Computed values

Within r2SCAN+D3(BJ)-ATM, the Au_{Al} defect (next to 10 Al and 2 Mo) in MoAl₅ in #15 (1/30 substitution) is found to have a density of states within about 0.4 eV of the Fermi energy of 0.192 states/eV per atom.
SbAsTe₃ in #12 was studied in rVV10, where its density of states within about 0.4 eV of the Fermi energy equals 0.181 states/eV per atom.
Within DFT (PBEsol), Hf₃Zr₃MnSn₂ in #157 is found to have a density of states within about 0.4 eV of the Fermi energy of 0.992 states/eV per atom.
Within HSE06+D3(BJ), W₂V₂S₇Se in #156 is found to have a density of states within about 0.4 eV of the Fermi energy of 0.036 states/eV per atom, a spin polarisation near the Fermi level of 17.10 % and a maximum local spin moment of 1.092 Bohr magnetons.
Within HISS, the Cd_{Al} defect (site 2 of 2) in Ti₁₂NiAl₃ in #123 (1/6 substitution) is found to have a density of states within about 0.4 eV of the Fermi energy of 0.783 states/eV per atom.
Within vdW-DF2, NbMo₃S₄Se₄ in #25 is found to have a density of states within about 0.4 eV of the Fermi energy of 0.352 states/eV per atom.
Within DFT (PBEsol), the neutral v_{Pd} defect in CaPd₂Ag₄ in #139 (supercell size: 28 atoms) is found to have a density of states within about 0.4 eV of the Fermi energy of 0.341 states/eV per atom.
Within vdW-DF-cx, Ga₅AlSn in #123 is found to have a density of states within about 0.4 eV of the Fermi energy of 0.394 states/eV per atom.
The Hf_{Sc} defect in Sc₂IrAl in #225 (1/16 substitution) was studied in HSE06 hybrid DFT, where its density of states within about 0.4 eV of the Fermi energy equals 0.231 states/eV per atom.
SrMg₆In₆ in #12 was studied in DFT (PBEsol), where its density of states within about 0.4 eV of the Fermi energy equals 0.391 states/eV per atom.
Within r2SCAN+SOC, the Cd_{Hg} defect in Cu₂HgSnS₂Te₂ in #42 (1/4 substitution) is found to have a density of states within about 0.4 eV of the Fermi energy of 0.134 states/eV per atom.
The La_{Sr} defect (14-fold site) in Sr₃Mg₂ in #127 (1/24 substitution) was studied in HSE06 hybrid DFT, where its density of states within about 0.4 eV of the Fermi energy equals 0.881 states/eV per atom.
Within DFT (PBEsol), the neutral v_{Al} defect (site 2 of 5) in Ni₂CuAl₅ in #160 (supercell size: 32 atoms) is found to have a density of states within about 0.4 eV of the Fermi energy of 0.492 states/eV per atom.
The Sb_{Sn} defect in SrIr₂GaSn in #67 (1/6 substitution) was studied in HSE12, where its density of states within about 0.4 eV of the Fermi energy equals 0.319 states/eV per atom.
Ba₂PtPd₃Ga₄ in #21 was studied in r2SCAN meta-GGA, where its density of states within about 0.4 eV of the Fermi energy equals 0.504 states/eV per atom.
Y₈Ge₃PS₄ in #166 was studied in optB88-vdW, where its density of states within about 0.4 eV of the Fermi energy equals 0.220 states/eV per atom.
Within r2SCAN meta-GGA, the Pd_{Mn} defect in Heusler MnCo₂Sn (1/8 substitution) is found to have a density of states within about 0.4 eV of the Fermi energy of 0.529 states/eV per atom, a spin polarisation near the Fermi level of -5.50 %, a net μ_spin per cell of 39.66 Bohr magnetons and a maximum local spin moment of 3.495 Bohr magnetons.
Within DFT-LDA, ScZr₃Sn₂ in #115 is found to have a density of states within about 0.4 eV of the Fermi energy of 0.913 states/eV per atom.
Within r2SCAN meta-GGA, Pt₃Ni₅GeSi₃ in #6 is found to have a density of states within about 0.4 eV of the Fermi energy of 0.223 states/eV per atom.
Within r2SCAN-L, ZrNiCuZn in #216 is found to have a density of states within about 0.4 eV of the Fermi energy of 0.690 states/eV per atom.
The Cu_{Pt} defect (site 2 of 4) in Hf₂Pt₉Zn in #123 (1/18 substitution) was studied in HSE06 hybrid DFT, where its density of states within about 0.4 eV of the Fermi energy equals 0.343 states/eV per atom.
Within vdW-DF, a neutral O interstitial in HfTa3C2 in P63/mmc (48-atom cell) is found to have a density of states within about 0.4 eV of the Fermi energy of 0.533 states/eV per atom.
Within HSE12, a neutral Cu-on-Al antisite (next to 6 Al, 3 Co and 3 Cu) in CoCuAl4 in P3m1 (24-atom cell) is found to have a density of states within about 0.4 eV of the Fermi energy of 0.257 states/eV per atom, a spin polarisation near the Fermi level of -2.02 % and a maximum local spin moment of 1.851 Bohr magnetons.
Within optB88-vdW, the Mn_{Co} defect in ScCoAl₅ in #123 (1/4 substitution) is found to have a density of states within about 0.4 eV of the Fermi energy of 0.399 states/eV per atom.
Within r2SCAN meta-GGA, Ca2MgZn4Ge3 in P-4m2 is found to have a density of states within about 0.4 eV of the Fermi energy of 0.189 states/eV per atom.
rutile molybdenum dioxide in #136 was studied in DFT (PBEsol), where its density of states within about 0.4 eV of the Fermi energy equals 0.555 states/eV per atom, its spin polarisation near the Fermi level equals 41.09 % and its maximum local spin moment equals 1.676 Bohr magnetons.
Within HSE06+D3(BJ), Zr₃TaS₈ in #166 is found to have a density of states within about 0.4 eV of the Fermi energy of 0.255 states/eV per atom.
NbMoCoAl₉ in #149 was studied in r2SCAN meta-GGA, where its density of states within about 0.4 eV of the Fermi energy equals 0.586 states/eV per atom.
Within WC, the neutral Geᵢ defect in Ge₂Si₃C₃ in #38 (supercell size: 32 atoms) is found to have a density of states within about 0.4 eV of the Fermi energy of 0.170 states/eV per atom.
Within HISS, Ti₇WSn₂C₄P₂ in #156 (middle dopant pair) is found to have a density of states within about 0.4 eV of the Fermi energy of 0.307 states/eV per atom.
Within DFT-LDA, the As_{C} defect (site 1 of 3) in Si₄C₃Ge in #31 (1/12 substitution) is found to have a density of states within about 0.4 eV of the Fermi energy of 0.143 states/eV per atom.
Within optPBE-vdW, TiTaGe in #189 is found to have a density of states within about 0.4 eV of the Fermi energy of 0.810 states/eV per atom.